First-principles data

When the aqueous equilibrium [GeCl3(OH)2]⁻ + Cl⁻ + H⁺ ⇌ [GeCl4(OH)(H2O)]⁻ is calculated with DLPNO-CCSD(T)/CBS//B3LYP-D4 plus ωB97M-V/SMD solvation with no outer waters and a literature proton hydration energy (remark: not checked against measurements, and ωB97M-V/SMD's mean absolute error on binding constants is 8.1 log units), the logarithm of the equilibrium constant (log_10 K) at 25 °C is -2.3.

We ran optB88-vdW//rev-vdW-DF2 on the surface reaction CH₂NH₂_ads → CH₂NH_ads + H_ads on single-crystal Ru(101̄1) (remark: the same calculation in rev-vdW-DF2 missed its lab check) and found that its activation energy (Ea) relative to the adsorbed reactant state is 0.86 eV.

We ran r2SCAN+rVV10 on the reaction O-H* + MoCp2H2 → O-MoH2(C5H5)* + CpH (MoCp2H2 = bis(cyclopentadienyl)dihydridomolybdenum) at a full inhibitor layer of acetylacetone (enol) (bound by Hacac + OH* → C5H7O2* + H2O; 3.6 per nm²), less one molecule per cell, on a-Al₂O₃ (7.2 OH/nm²) (A = 1.11 nm² per cell) (remark: not checked against measurements; an unconfirmed saddle; one patch of a glass that a learned potential made; the slab has a lower form) and found that its ETS relative to the separated reactants is 1.90 eV, its reaction barrier from the adsorbed state is 2.56 eV and its increase in TS energy caused by the inhibitor, relative to the uninhibited surface, each at its best site is 1.29 eV.

We ran r2SCAN+rVV10 on a 6-atom Ag cluster on bare β-Si3N4(0001) (lowest form found, unreacted with the surface) (remark: this method missed its lab check; the surface is metastable, as it has a lower form; the flat form isn't level) and found that its −E_form per atom of the adsorbed cluster, relative to isolated adatoms (positive = stable) is 0.24 eV, its adatom detachment energy (one atom, final state an isolated adatom) is 0.37 eV, its excess energy per atom relative to the bulk metal is 0.43 eV, its binding energy per atom relative to free atoms (positive = bound) is 2.74 eV, its E_frag (4 + 2 atoms, fragments adsorbed) is 0.58 eV and its E_frag (3 + 3 atoms, fragments adsorbed) is 0.59 eV.

We ran LDA on r2SCAN+rVV10 geometries on an unsupported 6-cation-layer HfO₂ (110) slab cleaved from the tetragonal P42/nmc phase (atomic oxygen chemisorbed as peroxide, 1 per side in each 26 Å² surface cell, axes of the 3.6 × 3.6 × 5.2 Å cell) (remark: not checked against measurements; it may have no barrier to the lower form; only metastable) and found that its surface formation energy (mean of both faces, relative to the crystal and free O2 at 0 K) is 1.90 J m⁻², its total energy referenced to the bulk monoclinic (P21/c) crystal and isolated O₂ molecules at T = 0 K is 628.7 meV per cation and its vacuum-level difference ΔE_vac between the two sides (absolute value) is 0.00 eV.

When the reaction [S]* + Ru(tmm)(CO)3 → [S]Ru(tmm)(CO)2* + CO (Ru(tmm)(CO)3 = tricarbonyl(trimethylenemethane)ruthenium) at a full inhibitor layer of butanethiol (bound by BuSH → C4H9* + S* + ½ H2; 2.7 per nm²), less one molecule per cell, on bare W(110) (1.48 nm² cell) is calculated with optB88-vdW//r2SCAN+rVV10 (remark: not checked against measurements; a lower path may exist; the top may be a constrained point on the way into the layer), the ETS relative to the separated reactants is -0.59 eV.

When scission of surface-bound CH₃CH(CH₃)NC(CH₃)NC(CH₂)CH₃ into surface-bound CH₃CH(CH₃)NC(CH₃)N and CH₃CCH₂ on the Al termination of θ-CuAl₂(001) is calculated with rev-vdW-DF2, the dTS(C-N), breaking bond is 2.08 angstrom, the imaginary frequency of the transition state (magnitude, rigid slab) is 311 cm⁻¹, the net Bader charge of the adsorbate at the transition state is -2.51 e and the zero-point energy correction to the forward activation energy is -0.06 eV.

When Sr on Ti's site in rutile TiO2 [P42/mnm] is calculated with DFT-HSE06, the zero-phonon energy for electron capture at a centre of charge -1 is 2.90 eV, the Franck-Condon shift dFC for capture of an electron by a center of charge -1 is 1.39 eV, the ⟨ħω⟩ (e⁻ capture, initial q = -1) is 63 meV, the lower bound on the HR factor for electron capture at charge -1 is 22.0, the classical energy barrier to non-radiative electron capture by the defect in charge state -1 is 0.41 eV and the Eem (radiative e⁻ capture, initial charge -1) is 1.51 eV.

We ran DFT-r2SCAN on an In atom (neighbours O at 2.07, 2.14, 2.17 and 2.30 Å; H at 1.82 Å; nearest metal Ga at 2.96 Å; 1.82 Å from the defect) at an O vacancy holding one H (charge +1; as H on metal; the missing O was bonded to 2 In and 1 Ga; nearest metals In at 2.1 Å, In at 2.2 Å, Ga at 2.9 Å, Zn at 3.8 Å and Zn at 4.1 Å) in amorphous InGaZnO4 of low density (5.53 g/cm³) (remark: such values missed their lab check, which had only other elements; a learned potential made the glass) and found that its ¹¹⁵In NMR quadrupolar coupling parameter C_Q is 292 MHz and its asymmetry parameter of the nuclear quadrupole interaction is 0.09.

When oxygen vacancy near the a-Al₂O₃/a-InGa₃Zn₂O₈ interface (d = 1.9 Å from interface 2 into a-Al₂O₃, local coordination 2 × Al) is calculated with TASK (remark: one site in one model; a metastable level in HSE06; not converged with the cell's size; the same calculation in HSE06 missed its lab check), the thermodynamic transition level ε(+1/0) relative to the valence band maximum of amorphous InGa₃Zn₂O₈ is 2.70 eV.

We ran harmonic transition-state theory on optB88-vdW//rev-vdW-DF2 on HCN* → CN* + H* on Co/Si-terminated CoSi(100) (remark: the same calculation in rev-vdW-DF2 missed its lab check on barriers) and found that its log10 of the rate constant of the forward reaction in s⁻¹ at 200 °C is 7.1, its log10 of the rate constant of the forward reaction in s⁻¹ at 300 °C is 8.2, its log10 of the rate constant of the forward reaction in s⁻¹ at 400 °C is 9.0, its log10(k_rev/s⁻¹) at 300 °C, per site at unit coverages is 8.4 and its log10 of the reaction probability per gas-surface collision at 300 °C is 0.0.

We ran DFT-PBEsol on the band of the Si-O stretch of OH bonded to Si (mixed with the motion of the slab's own bonds; 2 modes per cell) at the reacting site after the step O-H* + HfBr4 → O-HfBr3* + HBr on α-cristobalite SiO2(101) with 4.9 single silanols per nm² (1.6 nm² cell) (remark: not checked against measurements; the product may have lower forms; rough, from few k-points) and found that its total in-plane IR intensity per cell (both components added) is 83 km/mol.

We ran DFT-PBEsol on Sm-doped tetragonal (P42/nmc) ZrO₂ with Sm on 6.25% of cation sites and compensating vacancies on 1.56% of O sites (relaxed lattice parameters and positions (zero stress), one Zr₃₀Sm₂O₆₃ SQS, no configurational averaging) (remark: not checked against measurements) and found that its smallest pseudocubic lattice constant is 5.092 angstrom, its length of the middle pseudocubic axis is 5.103 angstrom and its longest pseudocubic lattice parameter is 5.167 angstrom.

We ran r2SCAN+rVV10 on a free-standing (100) film of 3 cation layers cut from body-centred tetragonal (P42/mnm) GaN (pristine surface, indexed using lattice parameters 5.5, 5.5 and 3.2 Å) (remark: not checked against measurements) and found that its surface formation energy (mean of both faces) is 1.46 J m⁻², its formation energy E_f with respect to bulk wurtzite (P63mc) is 656.2 meV per cation, its energy of the crystal that it was cut from relative to the bulk wurtzite (P63mc) phase is 125.9 meV per cation and its vacuum-level difference ΔE_vac between the two sides (absolute value) is 0.00 eV.

When an In atom (neighbours O at 2.05, 2.11, 2.16 and 2.28 Å; H at 1.88 Å; nearest metal In at 3.10 Å; 1.88 Å from the defect) at an O vacancy holding one H (charge +1; as H on metal; the missing O was bonded to 4 In; nearest metals In at 2.2 Å, In at 2.2 Å, In at 2.4 Å, In at 2.6 Å and In at 3.6 Å) in amorphous In2O3 is calculated with r2SCAN ΔSCF (remark: not checked against measurements; a learned potential made the glass; includes a lasting rearrangement of the glass; without the cell's charged background, about 0.2 eV higher per unit of positive charge), the XPS chemical shift ΔEb of the In 3d level relative to its mean in the defect-free film is 0.01 eV.

We ran rev-vdW-DF2//r2SCAN+rVV10 on the reaction Zr(NMe2)* + 3 F* → Zr vacancy + ZrF3(NMe2)(g) at a top Zr atom (originally bonded to already come out onto the surface, 6.4 Å from its site, and has 6 F) on fluorinated (1̄11)-oriented slab of monoclinic ZrO₂ with 18.0 × 10¹⁴ fluorine atoms per cm² (with surface reconstruction, 1.33 nm² surface cell) (remark: not checked against measurements; includes a rearrangement of the surface; the surface has many rebuilt forms, and lower ones may exist; the surface is metastable, as it has a lower form) and found that its desorption energy (E_des) of the etch product is 2.27 eV.

When SiH(NMe2)3 adsorbed on 4H-SiC(0001), with one OH on each top Si atom (molecularly adsorbed at 1.02 per nm²) is calculated with HSE06-D3//r2SCAN+rVV10 (remark: not checked against measurements; an idealized termination), the adsorbate binding energy Eb (more negative = stronger binding) is -0.61 eV.

When Si(C₂H₅)(OH)₂-OSiH₃ in water (reactant, before attack at the bond written as a dash) is calculated with B3LYP-D4/C-PCM, the r(Si–O_leaving) is 1.635 angstrom.

We ran B2GP-PLYP-D3(BJ)//ωB97X-D3(BJ) on the InHCl + F⁻ channel of DEA to gaseous InHFCl (remark: not checked against measurements) and found that its thermochemical onset at 0 K is 1.38 eV.

When the Cu adatom on Al/Cu-terminated D513 Cu2Al3(10-10) (ideal cut, lowest-energy termination) is calculated with PBEsol + transition-state theory with r2SCAN vibrations (remark: the same calculation in r2SCAN missed its lab check on pure metals' adatoms; its lowest form is Cu on Al's site plus Al adatom; a lower form of the defect may exist; this ideal face wouldn't be stable in equilibrium), the lg D_defect (D in cm²/s, 300 °C, ⊥ [010]) is -10.0, the base-10 logarithm of the surface mass-transport coefficient δD in cm³ s⁻¹ across [010] at 100 °C, stoichiometric material is -26.0, the base-10 logarithm of the surface mass-transport coefficient δD in cm³ s⁻¹ across [010] at 300 °C, stoichiometric material is -20.5 and the base-10 logarithm of the surface mass-transport coefficient δD in cm³ s⁻¹ across [010] at 400 °C, stoichiometric material is -18.9.

We ran transition-state theory on RPBE//r2SCAN+rVV10 on the etch step *Mg + *OH + HCl(g) → *Mg-Cl + H2O(g) (HCl turning OH into H2O) on hydroxylated MgO(111), with 13.1 bridging OH per nm² (simulation cell of 0.91 nm²) (remark: not checked against measurements; a barrierless path may exist; a higher saddle may lie on the way; the saddle covers only a later part of the step; the saddle may be that of another motion) and found that its log10 of the rate of passage through the TS in s⁻¹ per free site from the gas-phase reactant at 1 Torr and 600 °C is 4.6, its log10 rate constant for passage from the start of the path through the transition state (s⁻¹, T = 25 °C) is 7.0, its log10 rate constant for passage from the start of the path through the transition state (s⁻¹, T = 250 °C) is 9.7 and its log10 rate constant for passage from the start of the path through the transition state (s⁻¹, T = 600 °C) is 11.3.

We ran DFT-r2SCAN on the Σ9 (111)/(-1-15)[1-10] asymmetric tilt grain boundary in L12 Al3Sc (remark: not checked against measurements) and found that its grain boundary energy is 0.876 J m⁻² and its excess volume per unit area is 0.38 angstrom.

We ran scalar-relativistic PBE0 on an isolated Ti⁰–Ba⁰ atom pair (lowest potential curve found, separated-atom asymptote set to zero) (remark: not checked against measurements) and found that its pair potential V(r) at r = 0.3 Å is 7772.9 eV, its pair potential V(r) at r = 0.35 Å is 5256.8 eV, its pair potential V(r) at r = 0.4 Å is 3709.8 eV, its pair potential V(r) at r = 0.45 Å is 2698.5 eV, its pair potential V(r) at r = 0.5 Å is 1970.3 eV and its pair potential V(r) at r = 0.6 Å is 1077.2 eV.

We ran PBE0-D3(BJ)//ωB97X-D3(BJ) on the gas-phase dissociative electron attachment e⁻ + WO2H(OiPr) → WO2(OiPr) + H⁻ (remark: not checked against measurements) and found that its thermochemical onset at 0 K is 2.78 eV.

We ran ωB97M-V//ωB97X-D3(BJ) on the gas-phase dissociation AlMe(hfac) → Al(hfac) + CH3 (hfac: hexafluoroacetylacetonato) (remark: not checked against measurements) and found that its 0 K bond dissociation energy is 3.00 eV.

When an O atom (neighbours In at 2.11 Å (which has 5 O), In at 2.15 Å (5 O), In at 2.18 Å (6 O), In at 2.35 Å (6 O)) in amorphous In-Ga-Zn oxide (In:Ga:Zn = 10:1:1) (defect-free, quenched sample 4, 1 eV broadening, energy scale calibrated to ZnO's measured peak) is calculated with r2SCAN with a full core hole (remark: such values missed their lab check; a learned potential made the glass), the oxygen K-edge photoabsorption onset (defined by σ reaching 0.25 Mb) is 531.20 eV, the O K-edge XAS centroid (528–548 eV) is 538.71 eV, the O K-edge NEXAFS peak position (1st of 3) is 532.8 eV, the O K-edge XAS peak position (peak 2 of 3) is 535.2 eV and the O K-edge XANES peak position (peak 3 of 3) is 540.5 eV.

We ran CCSD(T) with measured sublimation enthalpies on the reaction Rh(C2H4)2(acac)(g) → Rh(s) + 7/2 C2H4(g) + 2 CO(g) + 1/2 H2(g) (acac: acetylacetonate) and found that its heat of reaction at 298 K (ΔH) is 2.15 eV.

We ran rev-vdW-DF2 on solid Ru(C11H17)(C7H5F6) (C11H17 has SMILES CCc1c(C)c(C)[c-](C)c1C, C7H5F6 has SMILES C=C(C=C([CH2-])C(F)(F)F)C(F)(F)F) (molecular crystal, P21, Z = 2 (primitive cell)) and found that its volumetric mass density is 1.745 g cm⁻³ and its lattice parameter along the unique axis is 13.348 angstrom.

We ran DFT-PBEsol on anatase TiO₂:Zr (2 Zr_Ti per 8 f.u.) (one SQS supercell relaxed to zero stress, P1̄ symmetry) (remark: not checked against measurements) and found that its frequency of the lowest optical mode at Γ in the 24-atom cell without LO-TO splitting is 47 cm⁻¹ and its maximum zone-center optical frequency ω_max for the 24-atom cell excluding LO-TO splitting is 820 cm⁻¹.

When the hop of a host Al atom into an adjacent Al vacancy in intermetallic PdAl [P2₁3] (jump distance 3.01 Å, fractional displacement (-0.19, 0.31, 0.5)) is calculated with r2SCAN + a wind-force scattering model (remark: this method missed its lab check; its sign is often wrong in transition metals), the wind effective charge–resistivity product K for current along the hop direction (negative if the atom is pushed with the electrons) is -89 micro-ohm cm.

When a Ga atom (bonded to 4 O at 1.82 to 1.88 Å) (the higher in coupling of 2 such) in non-crystalline Ga-Zn oxide of metal composition Ga:Zn = 5:1 (quenched structure 1, no defects) is calculated with LAK on r2SCAN geometries (remark: such values missed their lab check; a learned potential made the glass), the C_Q (e²qQ/h) of ⁷¹Ga is 16.5 MHz.

When the gas-phase dissociative electron attachment e⁻ + TiCl(NH3) → TiCl⁻ + NH3 is calculated with PBE0-D3(BJ)//ωB97X-D3(BJ) (remark: not checked against measurements; a ground state's spin is unsure), the thermochemical onset at 0 K is 0.13 eV.